{"compound": "4H-SiC", "space_group": "P6_3mc", "system": "(C_i–H_i) defect complex, 4H polytype, charge 0, spin 1/2, about Cs symmetry, nucleus: C with 1 H at 1.09 Å, 1 C at 1.40 Å and 2 Si at 1.81 Å, part of the defect, 1.4 Å from the atom with the most spin", "method": "HSE06 hybrid DFT", "isotropic ¹³C hyperfine coupling a [MHz]": -10.5, "axial ¹³C hyperfine coupling b (A∥ = a + 2b) [MHz]": 8.71, "net spin on the atom (in its Voronoi cell) [electrons]": 0.064, "net p spin on the atom (in its PAW sphere) [electrons]": 0.035}
{"compound": "C", "space_group": "Fd-3m", "system": "Ti on C's site, charge -1, spin 1/2, about D2d symmetry, nucleus: C with 3 C at 1.49 Å and 1 Ti at 1.85 Å, 1.85 Å from the atom with the most spin, mean of 4 alike", "method": "HSE06 hybrid DFT", "isotropic ¹³C hyperfine coupling a [MHz]": -12.0, "axial ¹³C hyperfine coupling b (A∥ = a + 2b) [MHz]": 0.78, "net spin on the atom (in its Voronoi cell) [electrons]": 0.014, "net s spin on the atom (in its PAW sphere) [electrons]": -0.002, "net p spin on the atom (in its PAW sphere) [electrons]": -0.012}